First-principles data

a shorted capacitor of tetragonal (P4mm) BaTiO3 (001) between O-ended IrO2(110) electrodes, 11 cation planes thick, ending in BaO, rutile IrO2 strained to fit the film, single domain, polarity named as it started, at the interface that the polarization points away from by r2SCAN+rVV10 (remark: not checked against measurements; the film didn't stay uniform, so its phase and any polarization are only the starting ones; an interface reacted) -> areal density of contacts from the film's Ba to the electrode's Ir 15.3 per nm², shortest length of contacts from the film's Ba to the electrode's Ir 3.32 Å, mean length of contacts from the film's Ba to the electrode's Ir 3.71 Å